First-principles data

Crystal	Case	Functional	Remark	Result
reaction Al(acac)(CH3)* → Al(acac)* + CH3* on Al/Ru-terminated RuAl(110)	acac: acetylacetonate	harmonic transition-state theory on r²SCAN+rVV10//rev-vdW-DF2	the same calculation in rev-vdW-DF2 missed its lab check on barriers; the slab's lower magnetic state isn't used	log10 of the forward rate constant in s⁻¹ (200 °C) 7.6; log10 of the forward rate constant in s⁻¹ (300 °C) 8.9; log10 of the forward rate constant in s⁻¹ (400 °C) 9.8; log10 of the backward rate constant in s⁻¹ (300 °C, per site at unit coverages) 11.8
reaction Ru(C6H6)(tmm)* + O* → Ru(CH2C(CH)CH2)(C6H6)* + OH* on Ru(0001) precovered with 10.1 O per nm²	1.59 nm² cell, tmm: trimethylenemethane	harmonic transition-state theory on rev-vdW-DF2	this method missed its lab check on clean surfaces' barriers; may be too fast, as any rise to the separated fragments isn't counted	log10 of the forward rate constant in s⁻¹ (200 °C, per site at unit coverages) 3.1; log10 of the forward rate constant in s⁻¹ (300 °C, per site at unit coverages) 4.9; log10 of the forward rate constant in s⁻¹ (400 °C, per site at unit coverages) 6.1
bond scission in Rh(CH<sub>2</sub>CHCH<sub>2</sub>)<sub>3</sub>* to give Rh(CH<sub>2</sub>CHCH<sub>2</sub>)<sub>2</sub>* and CH<sub>2</sub>CHCH<sub>2</sub>* on Rh(111) with a pre-existing NH adlayer of density 3.8 nm⁻²	slab area 1.57 × 10⁻¹⁴ cm² per cell	harmonic transition-state theory on RPBE//rev-vdW-DF2	only an estimate, as no saddle converged; may be too fast, as any rise to the separated fragments isn't counted; the reactant is unbound in this method, so this means little	log10 of the forward rate constant in s⁻¹ (200 °C) 12.9; log10 of the forward rate constant in s⁻¹ (300 °C) 13.0; log10 of the forward rate constant in s⁻¹ (400 °C) 13.0
reaction Hf(cyclo[CCHCHCHCH])(CH3)2(Cp)* → Hf(CH3)2(Cp)* + cyclo[CCHCHCHCH]* on Si-terminated HfSi(210) (axes b < c < a)	-	harmonic transition-state theory on RPBE//rev-vdW-DF2	an adsorbate's ring lies on the surface, and has nearly left its metal	log10 of the forward rate constant in s⁻¹ (200 °C) 7.2; log10 of the forward rate constant in s⁻¹ (300 °C) 8.3; log10 of the forward rate constant in s⁻¹ (400 °C) 9.1